DFT results

Formula  System  Method  e²qQ/h of ⁷³Ge [MHz]  Integrated spin magnetization in the atom's Voronoi volume [electrons]
rutile GeO2  Ge-site vacancy next to a Si atom occupying a Ge lattice site, charge -3, spin 1/2, about C1 symmetry, nucleus: Ge with 6 O at 1.85 to 1.96 Å, 3.66 Å from the atom with the most spin  DD-PBE0 on HSE06 geometries  -25.5  -0.001